formula & space group & system & method & Bader charge of the Gd atom (defect charge 0) [e] \\
\hline
In3AlAs4 & P-43m & Gd on Al's site, an ordered alloy & r2SCAN+rVV10 & 1.69 \\